First-principles data

Formula & System & Method & Remark & Result \\
\hline
the gas-phase insertion Ni(tmeda)Cl2 + SiF2 → Ni(SiClF2)(tmeda)Cl & tmeda: tetramethylethylenediamine & ωB97M-V//ωB97X-D3(BJ) & this method missed its lab check on transition metals' reaction enthalpies & ΔH_r(T = 298 K) -121.3 kJ mol⁻¹; Gibbs free energy of reaction at 100 °C and 1 bar -46.2 kJ mol⁻¹; Gibbs free energy of reaction at 200 °C and 1 bar -25.8 kJ mol⁻¹; Gibbs free energy of reaction at 300 °C and 1 bar -5.5 kJ mol⁻¹; Gibbs free energy of reaction at 400 °C and 1 bar 14.7 kJ mol⁻¹ \\
hydroxylated (101) face of α-cristobalite SiO2 with 4.9 OH nm⁻² present as single silanols & band of the Si-O stretch of OH bonded to Si (mixed with the motion of the slab's own bonds; bend of OH bonded to Si; the lower in wavenumber of 2 such; 2 modes per cell) at the reacting site after the step Mg-O-H* + HfCl4 → Mg-O-HfCl3* + HCl (earlier: MgCp2 binds at O-H and loses Cp as CpH, then H2O replaces the grafted group's Cp with OH, releasing CpH), 1.6 nm² cell & DFT-PBEsol & not checked against measurements; the product may have lower forms; rough, from few k-points & I_IR per cell (in-plane, x + y) 83 km/mol \\